{"formula": "ReMoW2S8", "sg": "Pmm2", "case": "substitutional Ta impurity at the W site (TaW) (site 1 of 2), substitution level 1/4", "xc": "LDA", "remark": "doubtful: it includes the strain energy of another functional's geometry", "substitution energy [eV]": -2.19}
{"formula": "bcc Fe", "sg": "Im-3m", "case": "Mo substituting for Fe, 1 in 32", "xc": "PBE", "remark": "doubtful", "substitution energy [eV]": 0.01}
{"formula": "NbSi3C4", "sg": "P3m1", "case": "substitutional vanadium impurity at the Nb site, substitution level 1/4", "xc": "WC", "remark": "doubtful: it includes the strain energy of another functional's geometry", "substitution energy [eV]": -0.26}
{"formula": "MoWSeTe3", "sg": "P3m1", "case": "substitutional P impurity at the Se site (PSe), substitution level 1/4", "xc": "MACE-MPA-0 (machine-learned potential)", "remark": "doubtful: it includes the strain energy of another functional's geometry", "substitution energy [eV]": 0.83}
{"formula": "GeSi9", "sg": "I-4", "case": "substitutional As impurity at the Ge site (AsGe), substitution level 1/4", "xc": "PBEsol", "substitution energy [eV]": 0.37}
{"formula": "rutile-type IrO2", "case": "substitutional F impurity at the O site (FO), substitution level 1/16", "xc": "SevenNet-0 (machine-learned potential)", "substitution energy [eV]": -0.35}
{"formula": "Zr2HfCN2", "sg": "P3m1", "case": "substitutional H impurity at the N site (HN) (next to 3 Hf and 3 Zr), substitution level 1/8", "xc": "MACE-MPA-0 (machine-learned potential)", "substitution energy [eV]": 2.75}
{"formula": "CuInS2", "sg": "P63/mmc", "case": "Cd substituting for Cu, 1 in 8", "xc": "MACE-MPA-0+D3(BJ) (machine-learned potential)", "substitution energy [eV]": 0.14}
{"formula": "Cd6SSe5", "sg": "R3", "case": "Sb substituting for Cd (site 3 of 4), 1 in 12", "xc": "AM05", "remark": "doubtful: it includes the strain energy of another functional's geometry", "substitution energy [eV]": 2.49}
{"formula": "Na3K2Br5", "sg": "I4/mmm", "case": "substitutional Sr impurity at the K site (SrK), substitution level 1/10", "xc": "PET-OMat-S (machine-learned potential)", "substitution energy [eV]": -0.53}
{"formula": "Ga2InBAs4", "sg": "Pm", "case": "Ge substituting for Ga (site 1 of 2), 1 in 8", "xc": "PET-OMat-S (machine-learned potential)", "substitution energy [eV]": 0.87}
{"formula": "NaLiNb2O6", "sg": "R3", "case": "F substituting for O (4-fold site), 1 in 24", "xc": "RPBE", "remark": "doubtful: it includes the strain energy of another functional's geometry", "substitution energy [eV]": -0.13}
{"formula": "H4FeMnO4", "sg": "P2/m", "case": "Al substituting for Mn, 1 in 4", "xc": "LDA", "remark": "not the ground state; doubtful: it includes the strain energy of another functional's geometry", "substitution energy [eV]": -3.79}
{"formula": "LiCsSO4", "sg": "P6_3", "case": "substitutional Ba impurity at the Cs site (BaCs), substitution level 1/4", "xc": "PBE+D3", "remark": "doubtful: it includes the strain energy of another functional's geometry", "substitution energy [eV]": 1.49}
{"formula": "BiSbSeTe2", "sg": "Cm", "case": "As substituting for Se (3-fold site), 1 in 6", "xc": "PBE+D3(BJ)", "remark": "doubtful", "substitution energy [eV]": 0.91}
{"formula": "Cd2SeTe", "sg": "P3m1", "case": "substitutional As impurity at the Te site (AsTe), substitution level 1/9", "xc": "PBE+D3(BJ)", "remark": "doubtful: it includes the strain energy of another functional's geometry", "substitution energy [eV]": 1.35}